hydroxylated monoclinic ZrO2(-111), with 4.5 bridging OH per nm², Zr atom (in C2H6NZr; bonded to N, and to 4 O of the surface) of the adsorbed product of the step O-H* + (O)2Zr(NMe2)2* → (O)3Zr(NMe2)* + HNMe2 (earlier: Zr(NMe2)4 binds at O-H and loses NMe2 as HNMe2, then the grafted group loses NMe2 as HNMe2 to another O-H), coverage 0.75 per nm²
functional: r²SCAN ΔSCF on r²SCAN+rVV10 geometries
remark: its lab check passed, but had no case like this; the product may have lower forms; less sure for a transition metal in a compound
core-level Zr 3d5/2 binding-energy shift (relative to the substrate's own line): -1.12 eV
initial-state part of the Zr 3d5/2 shift (relative to the substrate's own line): -1.33 eV
final-state (screening) part of the Zr 3d5/2 shift (relative to the substrate's own line): 0.21 eV

(2×1)-reconstructed Si(100) surface with each dimer atom capped by one F, Zr atom (in C9H17N2Zr; bonded to 2 N and 5 C, and to 2 F of the surface) of reacted ZrCp(NMe2)3 (split into C9H17FN2Zr (with F from the slab, on F) and C2H6N (on Si)), surface coverage 0.85 nm⁻²
functional: r²SCAN ΔSCF on r²SCAN+rVV10 geometries
remark: not checked against measurements; other products may be lower; less sure for a transition metal in a compound
core-level Zr 3d5/2 binding-energy shift (relative to Zr bonded to 3 N and 5 C in gaseous ZrCp(NMe2)3): 0.98 eV
initial-state part of the Zr 3d5/2 shift (relative to Zr bonded to 3 N and 5 C in gaseous ZrCp(NMe2)3): 1.80 eV
final-state (screening) part of the Zr 3d5/2 shift (relative to Zr bonded to 3 N and 5 C in gaseous ZrCp(NMe2)3): -0.82 eV

dried amorphous SiO2, with strained, exposed Si and 1.4 free OH per nm², Zr atom (bonded to 3 N and 5 C, and to O of the surface) of intact adsorbed ZrCp(NMe2)3, coverage 0.69 per nm²
functional: HSE06 ΔSCF on r²SCAN+rVV10 geometries
remark: not checked against measurements; one small patch, and a learned potential made the glass; the surface is metastable, as it has a lower form; partly dissociated, with a bond stretched by over 18%; at best metastable, as a reacted form is lower; less sure for a transition metal in a compound
core-level Zr 3d5/2 binding-energy shift (relative to Zr bonded to 3 N and 5 C in gaseous ZrCp(NMe2)3): 2.12 eV